Simulation summary

ωB97M-V/SMD//B3LYP-D4 with no outer waters gives [Bi(C$_2$HO$_4$)(H$_2$O)$_6$]²⁺ dissolved in water (dodecahedral, singlet, ligand bound by 2 carboxyl O, protonated at carboxyl O; ligand, in any protonation state: oxalate) an intrinsic atomic orbital charge on Bi of 1.85 e, an intrinsic atomic orbital charge on the oxalate ligand of -0.66 e, a mean intrinsic atomic orbital charge per water ligand of 0.14 e and an intrinsic atomic orbital charge on the most positive H of 0.444 e.
ωB97M-V/SMD//B3LYP-D4 with no outer waters predicts that [Bi(C$_2$H$_4$NO$_2$)$_2$(H$_2$O)$_3$]⁺ dissolved in water (roughly pentagonal bipyramidal, singlet, ligand bound by 2 amine N and 2 carboxyl O; ligand, in any protonation state: glycinate) has an intrinsic atomic orbital charge on Bi of 1.71 e, a mean intrinsic atomic orbital charge per glycinate ligand of -0.48 e, a mean intrinsic atomic orbital charge per water ligand of 0.08 e and an intrinsic atomic orbital charge on the most positive H of 0.426 e.
ωB97M-V/SMD//B3LYP-D4 with no outer waters gives [Bi(C$_2$H$_5$O$_7$P$_2$)(H$_2$O)$_4$](aq) (roughly pentagonal bipyramidal, singlet, ligand bound by 1 alcohol O and 2 phosphoryl O, protonated at phosphoryl O ×2; ligand, in any protonation state: 1-hydroxyethane-1,1-diphosphonate) an intrinsic atomic orbital charge on Bi of 1.76 e, an intrinsic atomic orbital charge on the 1-hydroxyethane-1,1-diphosphonate ligand of -2.11 e, a mean intrinsic atomic orbital charge per water ligand of 0.09 e and an intrinsic atomic orbital charge on the most positive H of 0.434 e.